Task: estimate the HSE06-D3(BJ)//r²SCAN+rVV10 result for the reaction Hf(NMe2)4 → HfC8H24N4(H)* (in which the surface's O-H bond parts, with what it took from the surface in brackets; Hf(NMe2)4 = tetrakis(dimethylamido)hafnium) at a full inhibitor layer of dichlorodimethylsilane (bound by SiMe2Cl2 + H* → SiC2H6Cl* + HCl; 3.3 per nm²) on amorphous HfO2 with 6.7 OH per nm² (1.19 nm² cell) (remark: not checked against measurements; one patch of a glass that a learned potential made).
Answer: energy of the transition state with respect to the separated reactants 0.06 eV, ΔE‡ (from the adsorbed state) 0.85 eV and ΔE, separated reactants → adsorbed products -0.46 eV

Task: estimate the optB88-vdW//r²SCAN+rVV10 result for the reaction WF6 → WF5* + F* at a full inhibitor layer of bis(dimethylamino)dimethylsilane (bound by SiMe2(NMe2)2 → SiC4H12N* + C2H6N*; 1.3 per nm²) on clean W(110) (surface cell area 1.48 nm²) (remark: not checked against measurements; the inhibitors move aside, over an unknown barrier; the top may be a constrained point on the way into the layer).
Answer: energy of the transition state with respect to the separated reactants 0.22 eV and shift of the transition-state energy by the inhibitor, inhibited less uninhibited surface, each at its best site 1.86 eV

Task: estimate the ωB97M-V//r²SCAN+rVV10 result for the reaction [C6H5N]H* + Ru(EtCp)2 → [C6H5N]Ru(EtCp)* + EtCpH (Ru(EtCp)2 = bis(ethylcyclopentadienyl)ruthenium) at a full inhibitor layer of aniline (bound by aniline → C6H6N* + H*; 1.4 per nm²), less one molecule per cell, on a-SiO2 in the dried state (surface concentration of free OH: 1.4/nm²) with Si sites that are strained and exposed (surface cell area 1.45 nm²) (remark: not checked against measurements; one patch of a glass that a learned potential made; the slab has a lower form).
Answer: energy of the transition state with respect to the separated reactants 2.09 eV, ΔE, separated reactants → adsorbed products 0.95 eV and E(separated products) − E(separated reactants) 2.20 eV

Task: estimate the r²SCAN+rVV10 result for the reaction Si(OH)(OtBu)3 → C12H27O4Si* + H* (by O-H scission; Si(OH)(OtBu)3 = tris(tert-butoxy)(hydroxy)silane) at a full inhibitor layer of butanethiol (bound by BuSH → C4H9S* + ½ H2; 6.1 per nm²), less one molecule per cell, on clean Cu(111) (surface cell area 1.48 nm²) (remark: not checked against measurements; a surface atom is drawn up, over an unknown barrier; from a constrained structure, not a true saddle; the inhibitors move aside, over an unknown barrier).
Answer: energy of the transition state with respect to the separated reactants 3.12 eV, ΔE‡ (from the adsorbed state) 3.75 eV and shift of the transition-state energy by the inhibitor, inhibited less uninhibited surface, each at its best site 3.54 eV

Q: What does r²SCAN+rVV10 give for the reaction [C8H18O3P]H* + Ru(EtCp)2 → [C8H18O3P]Ru(EtCp)* + EtCpH (Ru(EtCp)2 = bis(ethylcyclopentadienyl)ruthenium) at a full inhibitor layer of octylphosphonic acid (bound by OctPO3H2 → PC8H18O3* + ½ H2; 5.7 per nm²), less one molecule per cell, on bare Ru(0001) (1.57 nm² cell) (remark: not checked against measurements; a higher saddle may lie on the way; an inhibitor lifts off the surface, over an unknown barrier; an unconfirmed saddle; the reference layer relaxed to a lower form)?
A: The energy of the transition state with respect to the separated reactants is 3.05 eV and the ΔE‡ (from the adsorbed state) is 3.67 eV.

Task: estimate the rev-vdW-DF2//r²SCAN+rVV10 result for the reaction [C6H5N]H* + Ru(EtCp)(NC4H4) → [C6H5N]Ru(NC4H4)* + EtCpH (Ru(EtCp)(NC4H4) = (ethylcyclopentadienyl)(pyrrolyl)ruthenium) at a full inhibitor layer of aniline (bound by aniline → C6H6N* + ½ H2; 4.5 per nm²), less one molecule per cell, on pristine TiN(100) (surface cell area 1.78 nm²) (remark: not checked against measurements; from a constrained structure, not a true saddle).
Answer: energy of the transition state with respect to the separated reactants 2.81 eV and ΔE‡ (from the adsorbed state) 3.34 eV